Calculated properties

## CoIrSi in P6$_{3}$/mmc
DFT (PBEsol) results
theoretical density: 13.03 g/cm^3
mean nearest-neighbour (NN) spacing: 2.392 Å
unit-cell edge length a: 3.935 Å
c: 5.307 Å
average of the 14 shortest interatomic distances from the Ir site: 2.634 Å

## VMo$_{8}$ in I4/mmm, ε$_{biax}$ = +1.6% in the (001) plane
PET-OMat-S (machine-learned potential) results
cell volume per atom: 15.8 Å³ per atom